Simulation summary

Task: estimate the r²SCAN result for monoclinic ZrV6MnFe (Cm).
Answer: mean separation ⟨d⟩ between manganese and its 8 closest neighbors 2.542 Å and mean separation ⟨d⟩ between iron and its 8 closest neighbors 2.552 Å